DFT results

amorphous InGaZnO₄, O atom (bonded to 2 In and 1 Ga; to 2 In, 1 Ga and 1 Zn without the defect; 2.52 Å from the defect) at an O vacancy holding one H (charge -1; as H on metal; the missing O was bonded to 2 Ga and 1 Zn; nearest metals In at 2.0 Å, In at 2.1 Å, In at 2.4 Å, Ga at 2.8 Å and Ga at 3.5 Å) by LAK on r2SCAN geometries (remark: such values missed their lab check; a learned potential made the glass; it may ionize in a larger cell; metals trap two of the electrons, and in HSE06 such forms are almost never as stable as charge +1) -> NQCC C_Q for ¹⁷O 5.11 MHz